First-principles data

According to r2SCAN, Mg2O4Ti (space group Pbam) has an electron density of states mass of 8.8 m_e, an effective density of conduction states at 300 K of 6.5e+20 per cm³, a distance to the next conduction band of 0.00 eV, a hole mass of 1.1 m_e, a hole density of states mass of 1.2 m_e and an effective density of valence states at 300 K of 3.4e+19 per cm³.
According to r2SCAN, Na2UTiN4 (space group P2/m) has a volume of 12.9 Å³ per atom.
At the r2SCAN level, BaCaPtSr2 (space group P4/mmm) shows an electrons per atom (filled shells, Ba 5p) of 6.0, a band centre from the Fermi level (filled shells, Ba 5p) of -14.85 eV, an electrons per atom (filled shells, Pt 5d) of 9.6 and a band centre from the Fermi level (filled shells, Pt 5d) of -2.86 eV.
According to r2SCAN+rVV10, Hf2STe3 (space group C2/m) has an elastic constant (C44) of 23.9 GPa, an elastic constant (C55) of 22.5 GPa, an elastic constant (C66) of 17.3 GPa, an elastic constant (C15) of -11.2 GPa, an elastic constant (C25) of -6.1 GPa and an elastic constant (C35) of -21.1 GPa.
At the r2SCAN+rVV10 level, Br11Ge5K (space group C2/m) shows a nearest neighbours (Ge–Br) of 2.58 Å and a nearest neighbours (K–Br) of 3.34 Å.
At the r2SCAN level, AgNb13O33 (space group C2) shows a mean Bader charge (Ag) of 0.73 e, a mean Bader charge (Nb) of 2.88 e and a mean Bader charge (O) of -1.16 e.
At the r2SCAN level, Ag5InZn4 (space group P4/mmm) shows a mean Bader charge (Ag) of -0.30 e, a mean Bader charge (Zn) of 0.31 e and a mean Bader charge (In) of 0.25 e.
At the r2SCAN level, Y2Ni15Zn2 (space group R-3m) shows a plasma frequency of 3.07 eV, a rms Fermi velocity of 2.36 ×10⁵ m/s, a resistivity times mean free path of 15.7 ×10⁻¹⁶ Ω m², a lowest plasma frequency of 2.88 eV, a highest plasma frequency of 3.16 eV and a resistivity times mean free path along best axis of 15.6 ×10⁻¹⁶ Ω m².